Computed values

* ordered K₀.₅Li₀.₅O (space group P6₃/mmc, no. 194): HSE06 theoretical minimum direct energy gap 3.47 eV
* cubic double perovskite Ba₂YNbO₆: r2SCAN formation energy -3.40 eV atom⁻¹
* B2 HfPt (space group Pm-3m), (100) surface: PBE surface formation energy 1.35 J/m^2
* LuNi (space group Cmcm, no. 63): PBE average volume per atom 18.9 Å³/atom
* CuGaO₂:Mg (N_Mg = 10^19.6 cm⁻³, T_growth = 350 °C, anion share = 1, Cu share = 1): our DFT code (r2SCAN) (remark: an upper limit) log10 of the compensating charge density in e/cm³ 12
* Li₂Cu₃Ge (space group R3̄m, no. 166): r2SCAN formation energy -0.17 eV atom⁻¹
* Hf₂CSe MAX phase (0001) surface: r2SCAN WF 5.09 eV
* CaBe15S16 (space group I-43m): r2SCAN theoretical Eg 3.52 eV
* NbO₂Br (space group Ama2, no. 40): r2SCAN+rVV10 ρ_calc 4.40 g/cm³, decomposition energy (negative if stable) 35 meV atom⁻¹, E_coh 5.83 eV atom⁻¹
* YAgSi (space group Pnma): PBEsol ρ_calc 6.43 g/cm³, D(EF) 0.18 per eV per atom
* CsBS₂ (space group C2/c, no. 15), P_{S}: r2SCAN+rVV10, against HSE06's band edges EC − ED 3.37 eV, EA − EV 1.89 eV, min(ET − EV, EC − ET) for the deepest defect level 1.89 eV
* ordered NaSr₀.₅Ca₀.₅As (space group P4/nmm, no. 129): HSE06 theoretical Eg 1.44 eV
* Bi₂GeO₅ (space group Cmc2₁, no. 36): r2SCAN ρ_calc 8.08 g/cm³, decomposition energy (negative if stable) 8 meV atom⁻¹, E_coh 4.36 eV atom⁻¹
* Ag2SbTeO7 (space group Imma), compare: mixture: BEEF-vdW against the same mixture E(compound) − E(competing-phase mixture) in BEEF-vdW 70 meV atom⁻¹
* NaNbO₂ (space group P6₃/mmc, no. 194): r2SCAN+rVV10 ρ_calc 5.70 g/cm³, decomposition energy (negative if stable) -103 meV atom⁻¹, E_coh 5.91 eV atom⁻¹
* CuGa₅Se₈ (space group P4̄2m, no. 111): r2SCAN+rVV10 formation energy -0.66 eV atom⁻¹
* Ac2PoO2 (space group I4/mmm), (102) surface: r2SCAN+rVV10 surface formation energy 0.89 J/m^2
* TiN on 2.1 nm HfO2 and 0.5 nm SiO2, oxygen plane with 2 N and 1 vacant, contact plane with 4 Hf: VASP (PBE) transistor threshold voltage VTH -0.196 V, log10 of the gate leakage current density -1.90 A/cm², channel carrier density ns 16.5 10¹²/cm², effective work function φ_eff 4.00 eV
* Ra₂Pd₂AgTl (101̄) surface (space group Cm, no. 8): PET-MAD (on structures that it relaxed, not DFT) Ea(N₂(g) dissociative adsorption, MLIP//MLIP) 2.76 eV
* Eu₂BrClF₂ (space group P4mm, no. 99): r2SCAN formation energy -3.39 eV atom⁻¹
* Mo₄As (space group P4/nmm, no. 129): r2SCAN theoretical Eg 0.00 eV
* CsBe2BS4 (space group Ima2): r2SCAN+rVV10 magnetic moment 0.00 Bohr magnetons per atom
* Si: the Si(001) surface with 2 Sn and 2 H added, structure dc2063: our DFT code (PBEsol) energy relative to the initial configuration 0.41 eV
* KPb₄LaF₁₂ (space group C2/m, no. 12): r2SCAN average volume per atom 17.3 Å³/atom
* TiNiPt2 (space group Cmcm): r2SCAN magnetic moment 0.00 Bohr magnetons per atom
* AcPdP (space group P6̄m2, no. 187): r2SCAN average volume per atom 22.9 Å³/atom
* cubic K₃Sb (space group Fm3̄m, no. 225): r2SCAN+rVV10 formation energy -0.55 eV atom⁻¹ [measured: K3Sb (hexagonal DO18, P63/mmc): formation enthalpy -188 kJ/mol (298 K)]
* CoBe₂ (001) surface (space group I4/mmm, no. 139), spin-unpolarized: PBE surface formation energy 1.45 J/m^2
* RbCu₅S₃ (space group P1, no. 1), spin-unpolarized: r2SCAN average volume per atom 18.4 Å³/atom
* K2CdP2O7 (space group C2): r2SCAN formation energy -2.30 eV atom⁻¹
* SnSe:Na ([Na] = 10^18.8 cm⁻³, growth temperature 420 °C, anion share 1): HSE (33% exact exchange) defect energies in mass action log10 of the free hole concentration p in cm⁻³ 18.92, log10 of the compensating charge density in e/cm³ 13.73, thermodynamic supersaturation -0.130 eV
* Rb₂SnGeO₃ (space group P2₁3, no. 198): r2SCAN theoretical minimum direct energy gap 1.88 eV